First-principles data

At the HSE06+D3(BJ) level, C9H8BrNO in P-1 (at 6 GPa) shows a calculated band gap of 3.8 eV. According to HSE06, Ti2Rh4Ni2B (titanium rhodium nickel boride) in I4/mmm, #139 (+2% uniaxial deformation along [110], cell otherwise fixed) has a calculated band gap of 0.0 eV. At the HSE06 level, HgMgSi2As4 in C2, #5 shows a calculated band gap of 1.5 eV. At the r²SCAN0 level, RbMgBiCl6 (rubidium magnesium bismuth chloride) in P312, #149 shows a calculated band gap of 5.9 eV. According to r²SCAN+rVV10, Ru5Ge2Si3 in P2/m (on the lattice of Co5Ge2Si3) has a calculated band gap of 0.0 eV. At the LAK level, CdScRhPt intermetallic in F-43m, #216 shows a calculated band gap of 0.0 eV. At the OFR2 level, ZrTl2Ga in I4/mmm shows a calculated band gap of 0.0 eV. According to HSE06, YSc2Al2N5 (yttrium scandium aluminum nitride) in C2/m, #12 ((001) plane strained biaxially by +1%, remaining dimensions unchanged) has a calculated band gap of 1.9 eV.